We ran r²SCAN on NdPa$_2$O$_6$ (P$\bar{3}$m1) and found that its volume is 13.8 Å³/atom.

When Mn$_2$Rh$_4$GaBi$_2$ (Cmcm) is calculated with r²SCAN, the volume is 19.6 Å³/atom.